- HfZrO4 (Pc), Cu on Hf's site, net spin 3 μB at charge +2 and 4 μB at charge +1, in a metastable form at charge +1: DFT-HSE06 (remark: the same atoms are lower as another defect; one charge is never the lowest (negative U); such values missed their lab check) PL FWHM (0 K, electron capture, initial charge +2) 0.53 eV
- α-quartz SiO2, As substitutional on Si, net magnetization 1 μB (q = 0), 0 μB (q = -1): DFT-r2SCAN (remark: one charge is never the lowest (negative U); such values missed their lab check) PL FWHM (0 K, electron capture, initial charge 0) 0.70 eV, emission FWHM at 0 K for hole capture in charge state -1 0.63 eV
- c-In2O3, vacancy on the O sublattice next to a H interstitial, net magnetization 0 μB (q = +3), 1 μB (q = +2): DFT-HSE06 (remark: one charge is never the lowest (negative U); the pair isn't bound at some charges; the host also self-traps holes; such values missed their lab check) emission FWHM at 0 K for hole capture in charge state +2 0.39 eV
- monoclinic ZrO2 (P2_1/c, #14), S substitutional on O, oxygen site having 3 zirconium neighbours, mean distance 2.09 Å, excess of spin-up over spin-down worth 1 μB at charge +3 and 0 μB at charge +2, charge +2 relaxed to a metastable form: DFT-r2SCAN (remark: it has rearranged away from the named sites; one charge is never the lowest (negative U); such values missed their lab check) PL FWHM (0 K, electron capture, initial charge +3) 0.53 eV
- monoclinic HfO2 (P2_1/c, #14), Hg substitutional on Hf, total magnetic moment 1 μB for q = -3 and 0 μB for q = -4, metastable configuration at q = -4: DFT-HSE06 (remark: one charge is never the lowest (negative U); one vibration describes it poorly; the host also self-traps holes; such values missed their lab check) emission FWHM at 0 K for hole capture in charge state -4 0.44 eV
- diamond cubic Si (Fd-3m), W on Si's site, net spin 2 μB at charge 0 and 1 μB at charge -1: DFT-r2SCAN (remark: one charge would lose its carrier to a band; such values missed their lab check) emission FWHM at 0 K for hole capture in charge state -1 0.09 eV
- diamond-cubic Ge (Fd-3m), vacancy of Ge next to interstitial H, net spin 1 μB at charge 0 and 0 μB at charge -1: HISS (remark: the spin is unsure; a lower electronic state was found; such values missed their lab check) PL FWHM (0 K, electron capture, initial charge 0) 0.10 eV, emission FWHM at 0 K for hole capture in charge state -1 0.10 eV
- hexagonal La2O3 (P-3m1, #164), vacancy on the O sublattice, oxygen site having 6 lanthanum neighbours, mean distance 2.73 Å, excess of spin-up over spin-down worth 0 μB at charge +2 and 1 μB at charge +1, charge +2 relaxed to a metastable form: DFT-r2SCAN (remark: such values missed their lab check) PL FWHM (0 K, electron capture, initial charge +2) 0.42 eV
- 4H-SiC, carbon divacancy, both on k sites of C, spin moment 1 μB in charge state +1 and 0 μB in charge state 0: DFT-HSE06 (remark: such values missed their lab check) PL FWHM (0 K, electron capture, initial charge +1) 0.40 eV, emission FWHM at 0 K for hole capture in charge state 0 0.39 eV
- sapphire (Al2O3), Rh interstitial, total magnetic moment 0 μB for q = +3 and 1 μB for q = +2, metastable configuration at q = +3: DFT-r2SCAN (remark: such values missed their lab check) PL FWHM (0 K, electron capture, initial charge +3) 0.80 eV, emission FWHM at 0 K for hole capture in charge state +2 0.78 eV
- ZnO, oxygen divacancy, net magnetization 1 μB (q = +3), 0 μB (q = +2): HISS (remark: one charge is never the lowest (negative U); the pair isn't bound at some charges; such values missed their lab check) PL FWHM (0 K, electron capture, initial charge +3) 0.36 eV
- monoclinic InGaZnO4 (P2/m, #10), Ga interstitial, ordered cations, spin moment of 1 μB in the +2 charge state and 0 μB in the +1 charge state, with the +2 state in a metastable geometry: HISS (remark: one charge is never the lowest (negative U); the same atoms are lower as another defect; such values missed their lab check) emission FWHM at 0 K for hole capture in charge state +1 0.57 eV
- AlN, vacancy on the Al sublattice, total magnetic moment 1 μB for q = -2 and 0 μB for q = -3, metastable configuration at q = -2: DFT-r2SCAN (remark: such values missed their lab check) PL FWHM (0 K, electron capture, initial charge -2) 0.54 eV, emission FWHM at 0 K for hole capture in charge state -3 0.39 eV
- zinc-blende Si0.5Ge0.5, vacancy on the Si sublattice next to a F interstitial, ordered alloy, total magnetic moment 2 μB for q = -1 and 1 μB for q = -2: DFT-r2SCAN (remark: the same atoms are lower as another defect; the spin is unsure; one charge would lose its carrier to a band; such values missed their lab check) emission FWHM at 0 K for hole capture in charge state -2 0.10 eV
- β-Si3N4 (P63/m), interstitial N, net spin 1 μB at charge 0 and 0 μB at charge -1, in a metastable form at charge -1: DFT-r2SCAN (remark: such values missed their lab check) PL FWHM (0 K, electron capture, initial charge 0) 0.65 eV, emission FWHM at 0 K for hole capture in charge state -1 0.65 eV
- wurtzite GaN (P63mc), Si on N's site, net spin 1 μB at charge +2 and 2 μB at charge +1, in a metastable form at charge +2: DFT-HSE06 (remark: one charge is never the lowest (negative U); the same atoms are lower as another defect; such values missed their lab check) PL FWHM (0 K, electron capture, initial charge +2) 0.32 eV
- β-Ga2O3, C interstitial, total magnetic moment 0 μB for q = 0 and 1 μB for q = -1, metastable configuration at q = 0: HISS (remark: a lower electronic state was found; one vibration describes it poorly; the host also self-traps holes; such values missed their lab check) emission FWHM at 0 K for hole capture in charge state -1 0.55 eV